First-principles data

[DFT-r2SCAN] Sc2InGaO6 (R3, rhombohedral), Sn(Ga), 1 in 4: substitutional energy = 2.6 eV
[DFT-PBE] CdZn2In2O6 (R3m, rhombohedral), Al(Zn) (site 1 of 2), 1 in 8: substitutional energy = -3.7 eV
[DFT-r2SCAN] Ba2TiRuO6 (P4/mmm, tetragonal), Bi(Ti), 1 in 4 (remark: doubtful: it includes the strain energy of another functional's geometry): substitutional energy = 8.4 eV
[DFT-PBEsol] InGaAsBi (R3m, rhombohedral), Zn(In), 1 in 7: substitutional energy = 0.2 eV
[DFT-PBE] HfSnS3Se (P3m1, trigonal), As(Se), 1 in 4 (remark: doubtful: it includes the strain energy of another functional's geometry): substitutional energy = 2.2 eV
[DFT-PBE] KNaSe (F-43m, cubic), P(Se), 1 in 8 (remark: doubtful: it includes the strain energy of another functional's geometry): substitutional energy = 3.2 eV
[PW91] Ge3Si3C2 (R3m, rhombohedral), Ga(Si) (next to 3 C and 1 Si), 1 in 12 (remark: doubtful: it includes the strain energy of another functional's geometry): substitutional energy = -0.7 eV
[PET-MAD-S 1.6+D3(BJ) (machine-learned potential)] YAlO3 (Imma, orthorhombic), Cd(Y), 1 in 8: substitutional energy = 7.3 eV
[optB88-vdW] YScIn2N4 (R-3m, rhombohedral), Ga(Sc), 1 in 4 (remark: doubtful: it includes the strain energy of another functional's geometry): substitutional energy = 4.6 eV
[DFT-PBE] Sb3V3N8 (R3, rhombohedral), C(N) (next to 3 V), 1 in 16: substitutional energy = 2.9 eV
[rev-vdW-DF2] GeSb2Te4 (R3m, rhombohedral), B(Ge), 1 in 4: substitutional energy = 2.3 eV
[PW91] MgHgSeTe (R3m), P substituting for Se, 1 in 7 (remark: doubtful: it includes the strain energy of another functional's geometry): substitutional energy = 1.9 eV
[SevenNet-0 (machine-learned potential)] θ-TaN, Bi(Ta), 1 in 18: substitutional energy = 5.9 eV
[LAK] Ti8C5 (R-3m), Se substituting for C (site 3 of 3), 1 in 10 (remark: doubtful: it includes the strain energy of another functional's geometry): substitutional energy = 0.8 eV
[RPBE] HfSiC2 (P3m1, trigonal), Al(Si) (site 1 of 2), 1 in 8 (remark: doubtful: it includes the strain energy of another functional's geometry): substitutional energy = 0.9 eV
[DFT-PBE] LiPd2Sn (Fm-3m, cubic), Pt(Pd), 1 in 16: substitutional energy = 0.0 eV
[r2SCAN+D3(BJ)] GeP, Si(P) (site 1 of 3) in a sheet, 1 in 18 (remark: doubtful: it includes the strain energy of another functional's geometry): substitutional energy = 1.6 eV
[DFT-r2SCAN] Nb2AsP (Imm2), S substituting for As, 1 in 9: substitutional energy = -0.9 eV
[DFT-r2SCAN] TaNbCo6 (Fm-3m, cubic), Zr(Ta), 1 in 4: substitutional energy = 0.4 eV
[SevenNet-0+D3(BJ) (machine-learned potential)] MgCd5Se5Te (Cm, monoclinic), Sb(Cd) (site 2 of 5), 1 in 15: substitutional energy = 1.3 eV
[DFT-PBE] InGaSb2 (P1, triclinic), Te(Sb) (next to 2 Ga and 2 In), 1 in 18 (remark: doubtful: it includes the strain energy of another functional's geometry): substitutional energy = -0.3 eV
[DFT (LDA)] BiSbS2I2 (Pmc2_1, orthorhombic), Sn(Bi), 1 in 4 (remark: doubtful: it includes the strain energy of another functional's geometry): substitutional energy = 0.5 eV
[DFT-PBE] InGaAlBSb4 (Cm, monoclinic), Ge(Ga), 1 in 4: substitutional energy = 0.7 eV
[DFT-r2SCAN] body-centered cubic Mo, Ni(Mo), 1 in 32 (remark: doubtful): substitutional energy = 0.9 eV